Si(100)-(2×1):H with one H on each dimer atom, etch step (*Si)Si(OH)3 + H2O(g) → *SiH + Si(OH)4(g) (H2O breaking the last Si-Si back bond; once the site has reacted with 2 H2O), 1.18 nm² supercell by transition-state theory on r²SCAN+rVV10 (remark: this method missed its lab check on barriers; a higher saddle may lie on the way) -> log10 of the rate of crossing the barrier in s⁻¹ (from the gas at 1 Torr, per free site, 25 °C) -14.9, log10 of the rate of crossing the barrier in s⁻¹ (from the gas at 1 Torr, per free site, 250 °C) -7.7, log10 of the rate of crossing the barrier in s⁻¹ (from the gas at 1 Torr, per free site, 600 °C) -3.8, log10 of the rate constant of crossing the barrier in s⁻¹ (from the adsorbed state, 25 °C) -11.6, log10 of the rate constant of crossing the barrier in s⁻¹ (from the adsorbed state, 250 °C) -1.5, log10 of the rate constant of crossing the barrier in s⁻¹ (from the adsorbed state, 600 °C) 3.8
hydroxylated α-cristobalite SiO2(101) with 4.9 single silanols per nm², reaction O-Ru(C5H5)(CO)2* + H2O → O-Ru(OH)(CO)2* + CpH (co-reactant's ligand exchange; following O-H* + RuCpEt(CO)2 → O-Ru(C5H5)(CO)2* + C2H6; the grafted Ru is bonded to one O of the surface), 1.63 nm² supercell by transition-state theory on rev-vdW-DF2//r²SCAN+rVV10 (remark: r2SCAN+rVV10 missed its lab check on barriers; the products lie above the transition state) -> log10 of the rate of crossing the barrier in s⁻¹ (from the gas at 1 Torr, per free site, 100 °C) -10.5, log10 of the rate of crossing the barrier in s⁻¹ (from the gas at 1 Torr, per free site, 200 °C) -7.9, log10 of the rate of crossing the barrier in s⁻¹ (from the gas at 1 Torr, per free site, 300 °C) -6.1, log10 of the rate of crossing the barrier in s⁻¹ (from the gas at 1 Torr, per free site, 400 °C) -4.9, log10 of the rate constant of crossing the barrier in s⁻¹ (from the adsorbed state, 100 °C) -6.8, log10 of the rate constant of crossing the barrier in s⁻¹ (from the adsorbed state, 200 °C) -2.6
clean Ge(001)-2x1, Si top layer, reaction Si2H6(g) → SiH3* + SiH3* (dissociative adsorption; the two halves go to the two atoms of one dimer) at whichever two nearby dimer atoms give the lowest path (bare Si and bare Si), 2.56 nm² supercell by transition-state theory on RPBE//r²SCAN+rVV10 (remark: r2SCAN+rVV10 missed its lab check on barriers; a lower path may exist) -> log10 of the rate of crossing the barrier in s⁻¹ (from the gas at 1 Torr, per free site, 300 °C) -4.9, log10 of the rate of crossing the barrier in s⁻¹ (from the gas at 1 Torr, per free site, 400 °C) -3.9, log10 of the rate of crossing the barrier in s⁻¹ (from the gas at 1 Torr, per free site, 500 °C) -3.1